Calculated properties

MgPtAgGa in F-43m was studied in PBE, where its formation enthalpy equals -0.36 eV per atom. Within PET-MAD-S 1.6 (machine-learned potential), tetragonal Pb3Sn in P-4m2 (remark: without LO-TO splitting) is found to have a highest Γ-point phonon frequency of 148 cm⁻¹.